formula & system & method & remark & ionization potential [eV] \\
\hline
GaSbSe2Te & atomically thin sheet, both in-plane lattice constants changed by +1.5% & PBE & doubtful & 5.5 \\
MoWS4 & sheet & PBE & - & 5.9 \\
Pb2NBr & atomically thin sheet & HSE06 & - & 6.1 \\
In2SeS & sheet & HSE06@PBE & doubtful & 6.7 \\